Calculated properties

With DFT-r2SCAN, we obtain for Au₈Ga₃ (Cmmm) a D(EF) with spin-orbit interaction of 0.32 per eV per atom.